Simulation summary

- CaZnTa2N2O4 (space group I-42m): r2SCAN50 (remark: doubtful: it includes the strain energy of another functional's geometry) formation energy referenced to the I4/mcm phases of CaTaNO2 and ZnTaNO2 -0.830 meV/atom
- Ca3ZnTa4N4O8 (space group P-42m): HSE06 (remark: doubtful: the cell and its end members may not have kept one structure) formation energy referenced to the I4/mcm phases of CaTaNO2 and ZnTaNO2 4.174 meV/atom
- CaZn3Ta4N4O8 (space group P-42m): MACE-MPA-0+D3(BJ) (machine-learned potential) (remark: doubtful: the cell and its end members may not have kept one structure) formation energy referenced to the I4/mcm phases of CaTaNO2 and ZnTaNO2 5.561 meV/atom